{"formula": "cadmium indium aluminum oxide (CdInAlO4)", "sg": "R3m, No. 160", "case": "-2% uniaxial deformation along [11-20]", "xc": "PBEsol", "remark": "doubtful: the differences between the cells may be largely numerical noise or rounding", "mean electron effective mass [electron masses]": 0.22}
{"formula": "perovskite KZnF3", "sg": "Pm-3m, No. 221", "case": "-1% uniaxial deformation along [001]", "xc": "PBE", "mean electron effective mass [electron masses]": 0.45}